DFT results

Compound & Symmetry & Case & Functional & Lattice strain perpendicular to the (0001) planes [%] \\
\hline
PbZnTe2 & R3m & -1% biaxial strain in the (0001) plane & HSE06+D3 & 0.951 \\
Al₃InSbAs₃ & P3m1, no. 156 & (0001) biaxial strain, ε = -1% & HSE06 & 0.469 \\
MoV₂CrN₄ & P3̄m1, no. 164 & (0001) biaxial strain, ε = -1% & r2SCAN & 0.421 \\
InGaSSe & R3m & -0.8% biaxial strain in the (0001) plane & HSE06+D3 & 0.429 \\
Ga₆InSb₅As₂ & R3m, no. 160 & (0001) biaxial strain, ε = -3% & r2SCAN & 1.441 \\
Sn₂Co₃Cr₂ & R3m, no. 160 & (0001) biaxial strain, ε = -1% & PBEsol & 0.855 \\
TaSe2 & R-3m & +0.8% biaxial strain in the (0001) plane & r2SCAN+D3(BJ) & -0.305 \\
C14 Cr₂Ti & - & (0001) biaxial strain, ε = -1% & r2SCAN & 1.044 \\
Sc2Al3BN6 & R3 & +1% biaxial strain in the (0001) plane & PBEsol & -1.090 \\
Ti₃Te₄ & R3̄, no. 148 & (0001) biaxial strain, ε = -2% & r2SCAN & 2.349 \\
paraelectric Al₂BaO₄ & - & (0001) biaxial strain, ε = +2.4% & HSE06 & -0.964 \\
SnCoMg₂ & P6₃/mmc, no. 194 & (0001) biaxial strain, ε = -0.5% & r2SCAN & 0.320 \\
TaWN2 & P-6m2 & -3.6% biaxial strain in the (0001) plane & PBEsol & 2.047 \\
ZrTi₂Se₅Te & P3m1, no. 156 & (0001) biaxial strain, ε = -1.5% & r2SCAN+rVV10 & 0.811 \\
Y3PdNiCuSi3 & P-6 & -1.2% biaxial strain in the (0001) plane & r2SCAN & 1.179 \\
Sn₃TaSSe₇ & P3m1, no. 156 & (0001) biaxial strain, ε = -1% & r2SCAN+D3(BJ) & 0.653 \\